## germanium (100)-(2×1) surface whose dimers each carry one SH and one H, with SH always on the same side of the row, etch step (*Ge)2(*GeH)Ge(SH) + HBr(g) → (*Ge)2(*GeH)GeBr + H2S(g) (HBr replacing SH), at the Ge that starts bonded to S at 2.27, Ge at 2.45, Ge at 2.46 and Ge at 2.51 Å, whose 2.27 Å bond breaks, 1.28 nm² cell
transition-state theory on rev-vdW-DF2//r²SCAN+rVV10 results
remark: r2SCAN+rVV10 missed its lab check on barriers
common logarithm of the rate in s⁻¹ per empty site for crossing the barrier from the gas at 1 Torr and 25 °C: -1.0
common logarithm of the rate in s⁻¹ per empty site for crossing the barrier from the gas at 1 Torr and 250 °C: 0.3
common logarithm of the rate in s⁻¹ per empty site for crossing the barrier from the gas at 1 Torr and 600 °C: 1.1
log10(k/s⁻¹) for barrier crossing from the adsorbed state at 25 °C: 3.0
log10(k/s⁻¹) for barrier crossing from the adsorbed state at 250 °C: 7.0
log10(k/s⁻¹) for barrier crossing from the adsorbed state at 600 °C: 9.1

## β-Si3N4(0001) with 6.0 NH2 and 6.0 NH per nm², etch step (*N)2SiF2 + SF4(g) → (*N)SiF3 + *N(SF3) (SF4 breaking the Si-N back bond; once the site has reacted with 1 HF; the site also has a dative bond to *NH2), 1.50 nm² cell
r²SCAN+rVV10 results
highest occupied level of the slab relative to the vacuum level before reaction: -4.59 eV
vacuum-referenced lowest unoccupied eigenvalue of the slab prior to the step: -0.72 eV
highest occupied energy level of the slab relative to vacuum after the reaction step and removal of any gaseous product: -5.38 eV
E_LUMO of the reacted slab (E_vac = 0, any gas product removed): -2.29 eV

## CH3C(C)OH(a) → CH2C(C)OH(a) + H(a) on the Ir(100) facet
optB88-vdW//rev-vdW-DF2 results
remark: not checked against measurements
ΔE_rxn (species adsorbed separately): 0.10 eV

## interstitial F in amorphous In-Ga-Zn oxide (In:Ga:Zn = 5:1:3), mean over sites
r²SCAN results
remark: a learned potential made the glass; not checked against measurements; a lower hop is often missed; one hop doesn't show how mobile it is
lowest single-hop migration barrier of F, charge -1: 0.93 eV

## alpha-CaF2, vacancy–La complex (V_Ca–La_Ca), charge -1, atom: F with 3 Ca at 2.24 to 2.25 Å, 2.6 Å from the defect
HSE06 ΔSCF on r²SCAN geometries results
remark: such values missed their lab check, which had only other elements
ΔBE(F 1s) vs. defect-free bulk: -1.22 eV

## a-GaZnO (Ga:Zn = 2:1), Ga atom (bonded to 4 O; 3.56 Å from the defect) at an O vacancy with one H 2.6 Å away (charge -1; as H on metal; the missing O was bonded to 3 Ga; the metals nearest to the vacant site are Ga at 1.4 Å, Ga at 1.6 Å, Ga at 2.2 Å, Ga at 3.4 Å and Zn at 3.4 Å)
r²SCAN results
remark: not checked against measurements; a learned potential made the glass; metals trap two of the electrons; without the cell's charged background, about 0.2 eV higher per unit of positive charge; with the core hole its sign may differ
initial-state Ga 1s core-level shift (CLS) from the mean Ga binding energy in the defect-free film: -0.30 eV
initial-state Ga 1s core-level binding energy shift relative to the same atom in the defect-free structure: -0.12 eV

## Si–Si hydrolysis of SiHF2-SiH3 (silicon cluster model, aqueous, NH3-assisted), 3 further explicit waters, etchant at 1 mol/L, an alternative to the lowest path found, associative path
r²SCAN-D4/SMD//B3LYP-D4 results
remark: this method missed its lab check
maximum Gibbs energy rise from the reactants or any minimum to a later transition state at 25 °C: 55.0 kJ/mol

## Si(OEt)4 adsorbed on bare GaAs(110), coverage 0.74 per nm², intact
r²SCAN+rVV10 results
remark: this method missed its lab check
binding energy to the surface (negative if bound): -1.32 eV

## indium gallium zinc oxide InGaZnO4 (P2/m), O–Al complex (O_i–Al_Ga), with its cations ordered, net spin 1 μB at charge -1 and 0 μB at charge -2, in a metastable form at charge -2
HISS results
remark: one charge is never the lowest (negative U); the pair isn't bound at some charges; one vibration describes it poorly; such values missed their lab check
Huang–Rhys S of the final charge state -1 after a vertical transition at the geometry of charge state -2: 63
effective phonon frequency ħΩ for charge state -1 in the -1/-2 configuration coordinate diagram: 22 meV
Huang–Rhys S of the final charge state -2 after a vertical transition at the geometry of charge state -1: 57
effective phonon frequency ħΩ for charge state -2 in the -1/-2 configuration coordinate diagram: 35 meV
emission bandwidth at 0 K for hole capture by a center of charge -2: 0.38 eV

## gas-phase dissociative ionization e⁻ + GeMe(NMe2) → GeMe + NMe2⁺ (rearranged) + 2 e⁻
ωB97M-V//ωB97X-D3(BJ) results
remark: not checked against measurements
thermodynamic energy threshold E_thr at 0 K: 9.00 eV

## 4H-SiC, interstitial Pt (Pt_i), 4H polytype, charge +2, atom: Si with 3 C at 1.80 to 1.99 Å and 1 Pt at 2.19 Å, 2.2 Å from the defect
PBEsol ΔSCF on r²SCAN geometries results
remark: such values missed their lab check; the frozen core may make Si's shifts 10 to 20% too large
Si 2p XPS chemical shift vs. the equivalent site in the defect-free crystal: 1.07 eV
Si 2p binding energy minus its site-averaged value in the defect-free lattice: 1.05 eV

## monoclinic HfO2 (P21/c), Zr–Sn complex (Zr_Hf–Sn_Hf), charge -1, spin 1/2, about C1 symmetry, nucleus: Hf with 7 O at 2.06 to 2.23 Å, 4.0 Å from the atom with the most spin
HSE results
remark: this charge is never the stable one; the isotropic part lacks core polarization
isotropic component of the ¹⁷⁷Hf hyperfine tensor: 7.03 MHz
axial part (A∥ − A_iso)/2 of the ¹⁷⁷Hf hyperfine tensor: 0.79 MHz

## AlN:Sr,Ti (8.33 and 8.33 cat%, respectively), layered hexagonal structure with the layers fixed flat, stress-free, one quasi-random Al40Sr4Ti4N48 cell
r²SCAN+rVV10 results
remark: not checked against measurements
unit-cell parameter a: 3.380 Å
unit-cell parameter c: 4.302 Å

## Ni (Fm-3m), suspended (100)-oriented film, 1.21 nm in thickness,, 7 atomic layers
GGA-PBEsol results
remark: this method missed its lab check on elements' work functions
WF: 5.06 eV

## aqueous conversion of [Hg(NH2OH)2(H2O)3]²⁺ (distorted square pyramidal, singlet, ligand bound by 2 amine N, protonated at O on N ×2) to [Hg(NH2OH)2(H2O)]²⁺ (T-shaped, singlet, ligand bound by 2 amine N, protonated at O on N ×2), balanced by liquid water; ligand, in any protonation state: hydroxylamine
LC-ωPBE-D3(BJ)/SMD//B3LYP-D4 with no outer waters results
remark: not checked against measurements
ΔG° at 25 °C: 9.5 kJ/mol

## anatase TiO2 with 1 C for Ti in 16 formula units, stress-free
r²SCAN+rVV10 results
remark: this method missed its lab check; these methods wrongly put other TiO2 phases below rutile
ΔE vs. rutile: 21.6 meV per formula unit

## amorphous SiO2 with Si-CH3 at a density of 4.1 nm⁻², one impact of a neutral 35 eV Ar atom, incident along the normal, on a line that passes 0.98 Å from H 1.2 Å above the top and 1.54 Å from H 1.4 Å above the top, slab at 0 K, depths below the host's highest atom, negative above it
r²SCAN molecular dynamics results
remark: the total energy wasn't well conserved; one trajectory, not a mean; a learned potential made the glass
E_k(slab) after 1 fs: 0.00 eV
E_k(slab) after 6 fs: 0.00 eV
E_k(slab) after 11 fs: 0.10 eV
E_k(slab) after 16.1 fs: 1.14 eV
E_k(slab) after 22.5 fs: 3.08 eV
E_k(slab) after 29 fs: 7.08 eV

## Ga2O3 with an amorphous structure, O atom (bonded to 3 Ga; 2.86 Å from the defect) at an O vacancy (charge +2; the missing O was bonded to 3 Ga; nearest metals Ga at 2.4 Å, Ga at 2.5 Å, Ga at 2.7 Å, Ga at 3.1 Å and Ga at 3.7 Å)
HSE06 on r²SCAN geometries results
remark: such values missed their lab check; a learned potential made the glass; includes a lasting rearrangement of the glass
C_Q(¹⁷O): 6.26 MHz

## wurtzite ZnO (P63mc), vacancy–In complex (V_O–In_Zn), net spin 1 μB at charge +2 and 0 μB at charge +1
DD-r²SCAN + one-dimensional multiphonon theory with HSE06 coupling results
remark: one charge is never the lowest (negative U); the pair isn't bound at some charges; from an extrapolated curve; such values missed their lab check badly, and real capture can be far faster
hole capture cross section by direct multiphonon emission at room temperature for the defect in charge state +1: 9.2e-19 cm²

## Ge dangling bond back-bonded to three Si atoms near the SiO2/relaxed Si0.75Ge0.25(001) interface, 0.5 Å into the Si0.75Ge0.25 from interface 2, total charge 0, reaction: Ge• + H2O → Ge-OH + H
r²SCAN results
remark: one path at one site in one model; the released atom ends up bonded, not free; an end point may not be fully relaxed; the products have a lower arrangement; not checked against measurements
barrier height for the reverse reaction: 0.53 eV
energy change of the reaction (products minus reactants): 1.25 eV

## amorphous In-Ga-Zn-O (In:Ga:Zn = 1:3:6), Ga atom (bonded to 4 O; 3.59 Å from the defect) at interstitial H (charge -1; as H on metal; nearest metals Zn at 1.7 Å, Ga at 1.9 Å, Zn at 2.1 Å, Ga at 2.4 Å and Zn at 2.9 Å)
r²SCAN results
remark: such values missed their lab check; a learned potential made the glass; usually not the lowest form at this charge
⁷¹Ga quadrupolar coupling constant C_Q: -9.1 MHz
asymmetry parameter η of the electric field gradient tensor: 0.83

## hydroxylated (111) surface of bixbyite-type In2O3 with a bridging OH coverage of 3.4 nm⁻², surface In atom (bonded to 5 O, and to Cl of the adsorbate; 1.7 Å below the adsorbate-free surface's top heavy atom; one of 2 alike) beside reacted SiMe3Cl (split into C3H9Si (on O) and Cl (on In)), coverage 0.56 per nm²
r²SCAN on r²SCAN+rVV10 geometries results
remark: other products may be lower
atoms-in-molecules (AIM) charge on In in the ground state: 1.89 e
Bader charge of In with the core hole (hole charge included): 2.30 e
spread of initial-state In 3d5/2 binding-energy shifts over like sites (maximum minus minimum): 0.13 eV

## Ru-Al compound RuAl (Pm-3m), Ga randomly substituted for Al, 25.0 per 100 lattice sites, or 50% of the Al sites, atoms at rest, averaged over directions
LDA + Kubo-Greenwood on PBEsol geometries results
ρ_0: 4.3 μΩ-cm
ρ_res/c (c = defect concentration): 0.17 μΩ cm per % of sites

## Sc-Al compound ScAl (Pm-3m), freestanding 1.26-nm-diameter nanowire oriented along the [111] direction, 38 atoms per repeat, as Al19Sc19
r²SCAN results
remark: partly reconstructed from the ideal cut; magnetic here, unlike the bulk, perhaps spuriously; functionals differ widely on its moments
N(E_F): 0.615 states/(eV atom)

## diffusion of the pair of substitutional Si and a vacancy on Ti sites along the Σ5 (310)[001] symmetric tilt grain boundary in rock-salt TiN
RPBE results
remark: not checked against measurements
segregation energy referenced to the identical defect in bulk TiN (negative values favor segregation): -1.15 eV

## hafnium nitride HfN (Fm-3m), V_N–Br complex, Br next to 6 Hf and 12 N
RPBE on rescaled r²SCAN geometries results
remark: not checked against measurements; the small cell strains the interstitial, raising its energy
interstitial Br–vacancy binding energy without zero-point correction (positive = attractive): 5.25 eV
zero-point-corrected vacancy binding energy E_bind of interstitial Br (ZPE from r2SCAN, positive when binding is favorable): 5.25 eV

## Cu-Al compound Cu2Al3 (P-3m1), suspended (0001)-oriented film, 0.5 nm in thickness,, 5 atomic layers, both faces Al-terminated and cut 0.95 Å above the next Cu layer, 300 K, current along [11-20]
PBEsol on rescaled r²SCAN geometries results
remark: not checked against measurements
ballistic conductance divided by width (G_b/W): 7.25 G₀/nm
ballistic electrical conductance divided by cross-section area: 1.13 ×10¹⁵ S/m²
conductance per unit cross section relative to bulk in the ballistic limit: 1.94
σ/σ_bulk in the constant relaxation time approximation with τ = τ_bulk: 1.96

## Nb (Im-3m), Pd on Nb's site at the 1/2⟨111⟩ edge dislocation, Burgers vector 1/2⟨111⟩, line along ⟨112⟩, glide plane (110), one defect per 8.0 Å of line
r²SCAN on PBEsol geometries results
remark: this method missed its lab check in other metals
binding energy to the dislocation (positive = attractive): 0.17 eV

## the reaction Ti(CH3)Cl3* → TiCl3* + CH3* on Si-terminated C54-TiSi2(111) precovered with 17.6 Ti per nm², 1.36 nm² cell
RPBE//rev-vdW-DF2 results
remark: the program warned about an electronic state; it may split as it lands
activation energy from the adsorbed reactant: 0.70 eV

## rutile SnO2 (P42/mnm), missing Sn atom (V_Sn), net spin 0 μB at charge 0 and 1 μB at charge -1, in a metastable form at charge 0
DD-r²SCAN results
remark: the same atoms are lower as another defect; a lower electronic state was found; one vibration describes it poorly; from an extrapolated curve; such values missed their lab check
Huang–Rhys S of the final charge state -1 after a vertical transition at the geometry of charge state 0: 120

## gas-phase addition MoO2Br2 + SiH3N(CH3)2 → MoO(N(CH3)2)(SiH3O)Br2
PBE0-D3(BJ)//ωB97X-D3(BJ) results
remark: not checked against measurements
ΔH_rxn at 298 K: -87.5 kJ/mol

## O vacancy with 2 neighboring O replaced by 2 N, near the a-Al2O3/a-InGaZnO4 interface, 0.2 Å into the amorphous InGaZnO4 from interface 1
HISS results
remark: one site in one model; a lower structure may be missing; involves a charge at which two N have bonded as N2 or its anion; includes a wider rearrangement of the stack; an unsure charge correction; not checked against measurements
passivation reaction energy (negative if exothermic) exchanging atoms with N2 molecules and O2 molecules, Fermi level at mid-gap of amorphous InGaZnO4: 4.68 eV